Calculations on SnCd4Se5 (I-4) with HSE06 (remark: without LO-TO splitting) yield a highest phonon wavenumber at q = 0 (without LO–TO splitting) of 178 cm⁻¹.
With PBEsol, we obtain for Ag3BiS4 (I-42m) (constrained to the Ag3BiSe4 lattice) (remark: without LO-TO splitting) a highest phonon wavenumber at q = 0 (without LO–TO splitting) of 202 cm⁻¹.
Calculations on CsCaSbBr6 (P312) with SCAN yield a calculated direct band gap of 3.357 eV.
Calculations on FeIr2Cd3 (P4/mmm) with BEEF-vdW (remark: not the ground state) yield a minimum optical phonon frequency ω_min at the Γ point (imaginary modes negative) of 69.84 cm⁻¹.